Computed values

Formula; Space group; Case; Functional; Remark; Result
C-type Sc2O3; -; N_O-N_O, in its lowest form at each charge; r2SCAN; "the supercell may bias an open shell's anisotropy; not checked against measurements"; "slope of the formation energy with tensile biaxial strain in the (001) plane (charge +2, Fermi level at the valence band top, minimum over orientations) -145 meV/%; slope of the formation energy with tensile biaxial strain in the (001) plane (charge +2, Fermi level at the valence band top, maximum over orientations) 22 meV/%; slope of the formation energy with tensile strain under uniaxial stress along [110] (charge +2, Fermi level at the valence band top, minimum over orientations) -55 meV/%; slope of the formation energy with tensile strain under uniaxial stress along [110] (charge +2, Fermi level at the valence band top, maximum over orientations) 52 meV/%"
HfO2; Pca21; Sr on Hf's site next to Sr on Hf's site, in its lowest form at each charge; HSE06; "the supercell may bias an open shell's anisotropy; not checked against measurements"; "slope of the formation energy with tensile biaxial strain in the (001) plane (charge -1, Fermi level at the valence band top) -458 meV/%; slope of the formation energy with tensile strain under uniaxial stress along [100] (charge -1, Fermi level at the valence band top) -103 meV/%"
α-quartz SiO2; -; S_O-As_Si, in its lowest form at each charge; HSE06; "the supercell may bias an open shell's anisotropy; not checked against measurements"; "slope of the formation energy with tensile biaxial strain in the (001) plane (charge 0) -102 meV/%; slope of the formation energy with tensile strain under uniaxial stress along [100] (charge 0, minimum over orientations) -58 meV/%; slope of the formation energy with tensile strain under uniaxial stress along [100] (charge 0, maximum over orientations) -41 meV/%"
rutile GeO2; -; point defect Cr_Ge, in its lowest form at each charge; DD-r2SCAN; "the supercell may bias an open shell's anisotropy; not checked against measurements"; "slope of the formation energy with tensile biaxial strain in the (001) plane (charge 0) 13 meV/%; slope of the formation energy with tensile strain under uniaxial stress along [100] (charge 0) 3 meV/%"